DFT results

| formula | symmetry | system | method | remark | result |
|---|---|---|---|---|---|
| YPd5Ga | P4/mmm | - | r2SCAN meta-GGA | - | density of states within about 0.4 eV of the Fermi energy 0.361 states/eV per atom |
| tetragonal Ge1 In1 Pd5 | P4/mmm, tetragonal | neutral Pd on the In site (Pd_In), supercell of 28 atoms | optB88-vdW | - | density of states within about 0.4 eV of the Fermi energy 0.479 states/eV per atom |
| Ru5NiAl6 | P4/mmm | Fe substituting for Ru (site 3 of 3), 1 in 20 | MGGAC | - | density of states within about 0.4 eV of the Fermi energy 0.558 states/eV per atom; spin polarization ratio near the Fermi energy -3.84 %; largest on-site spin moment 2.858 μB |
| rhombohedral Ca1 S2 Sc1 | R-3m, rhombohedral | neutral vacancy on the Sc sublattice (V_Sc), supercell of 28 atoms | TASK | - | density of states within about 0.4 eV of the Fermi energy 0.345 states/eV per atom |
| cubic Al1 Co1 Hf1 Ru1 | F-43m, cubic | - | DFT-LDA | - | density of states within about 0.4 eV of the Fermi energy 0.268 states/eV per atom |
| V3C2 | Cmcm | Fe substituting for V (4-fold site), 1 in 18 | r2SCAN meta-GGA | - | density of states within about 0.4 eV of the Fermi energy 0.561 states/eV per atom |
| rhombohedral Ga1 La1 Pd2 | R-3m, rhombohedral | - | HSE06 hybrid DFT | - | density of states within about 0.4 eV of the Fermi energy 0.435 states/eV per atom |
| orthorhombic Sn1 Zn2 Zr5 | Fmmm, orthorhombic | - | HSEsol | - | density of states within about 0.4 eV of the Fermi energy 1.070 states/eV per atom |
| ScIn2S4 | Imma | neutral S vacancy (next to 2 In and 2 Sc), 28-atom cell | HSE03 | - | density of states within about 0.4 eV of the Fermi energy 0.271 states/eV per atom |
| tetragonal Ir2 Ta1 Ti5 | P-4m2, tetragonal | Ni replacing Ir (Ni_Ir), 1 out of 8 | r2SCAN meta-GGA | - | density of states within about 0.4 eV of the Fermi energy 1.102 states/eV per atom |
| orthorhombic C4 Hf3 Ti1 | Pmmm, orthorhombic | neutral Ti on the Hf site (Ti_Hf) (site 2 of 2), supercell of 32 atoms | optB88-vdW | - | density of states within about 0.4 eV of the Fermi energy 0.150 states/eV per atom |
| monoclinic Nb1 Ta5 W1 | Cm, monoclinic | - | DFT (PBEsol) | - | density of states within about 0.4 eV of the Fermi energy 1.142 states/eV per atom; formation energy referenced to the C2/m phases of Ta6W and Nb6W -6.130 meV atom⁻¹ |
| Ir2PtCuAl8 | P422 | neutral Ir vacancy (next to 8 Al and 2 Pt), 24-atom cell | r2SCAN meta-GGA | - | density of states within about 0.4 eV of the Fermi energy 0.371 states/eV per atom |
| FeNiGa2 | P4/mmm | Zn substituting for Fe, 1 in 8 | r2SCAN meta-GGA | - | density of states within about 0.4 eV of the Fermi energy 0.474 states/eV per atom; spin polarization ratio near the Fermi energy -23.09 %; net μ_spin per cell 14.39 μB; largest on-site spin moment 2.547 μB |
| orthorhombic As1 Sc5 Se4 | Immm, orthorhombic | neutral vacancy on the Se sublattice (V_Se) (site 1 of 2), supercell of 30 atoms | HSE06 hybrid DFT | - | density of states within about 0.4 eV of the Fermi energy 0.451 states/eV per atom |
| hexagonal Mn3 P4 Ru3 Zn1 | P-6m2, hexagonal | - | vdW-DF2 | - | density of states within about 0.4 eV of the Fermi energy 0.756 states/eV per atom; spin polarization ratio near the Fermi energy -19.93 %; largest on-site spin moment 2.294 μB |
| K2NbCl6 | P-3m1 | neutral H interstitial, 27-atom cell | optB88-vdW | - | density of states within about 0.4 eV of the Fermi energy 0.640 states/eV per atom |
| tetragonal Ga1 Ge3 Ir4 Y2 | P-4m2, tetragonal | neutral vacancy on the Ge sublattice (V_Ge) (4-fold site), supercell of 30 atoms | r2SCAN meta-GGA | - | density of states within about 0.4 eV of the Fermi energy 0.409 states/eV per atom |
| Au7Ag3 | P-1 | neutral Au vacancy (site 2 of 4), 30-atom cell | optB88-vdW | doubtful | density of states within about 0.4 eV of the Fermi energy 0.255 states/eV per atom |
| rhombohedral In2 Se1 Te1 | R-3m, rhombohedral | P replacing Se (P_Se), 1 out of 7 | DFT (PBEsol) | - | density of states within about 0.4 eV of the Fermi energy 0.429 states/eV per atom |
| ScHf2Zn9 | C2/m | - | DFT (PBEsol) | - | density of states within about 0.4 eV of the Fermi energy 0.626 states/eV per atom; Hill shear modulus 58.25 GPa; Hill-averaged Young's modulus 148.8 GPa; Hill-averaged Poisson ratio 0.278; polycrystalline P-wave velocity 4.630 km s⁻¹; transverse sound velocity vt of the polycrystalline aggregate 2.570 km s⁻¹ |
| tetragonal indium monobismuthide (InBi) | P4/nmm, tetragonal | Lu replacing In (Lu_In), x_Lu = 12.5% | HSE12s | - | density of states within about 0.4 eV of the Fermi energy 0.295 states/eV per atom |
| tetragonal Ge1 Pd2 Si1 | P4mm, tetragonal | Pt replacing Pd (Pt_Pd) (10-fold site), 1 out of 16 | r2SCAN+D3(BJ) | - | density of states within about 0.4 eV of the Fermi energy 0.248 states/eV per atom |
| orthorhombic B7 C1 Sc4 | Cmmm, orthorhombic | close dopant pair | DFT (PBEsol) | - | density of states within about 0.4 eV of the Fermi energy 0.276 states/eV per atom |